DFT results

Q: What does PET-OMat-S (machine-learned potential) give for Sn2Cd3Te5 (R-3m) (remark: without LO-TO splitting)?
A: The ω_max(Γ) is 129 cm^-1.

Q: What does PET-OMat-S (machine-learned potential) give for hexagonal SnFeU (P-62m, no. 189) (remark: without LO-TO splitting)?
A: The ω_max(Γ) is 269 cm^-1.

Q: What does PET-OMAD-S (machine-learned potential) give for hexagonal Pd2RuMg3Si3 (P-62m, no. 189) (remark: without LO-TO splitting)?
A: The ω_max(Γ) is 375 cm^-1.

Task: estimate the PET-OMat-S (machine-learned potential) result for orthorhombic Ti2ZrS (Cmcm, no. 63) (remark: without LO-TO splitting).
Answer: ω_max(Γ) 349 cm^-1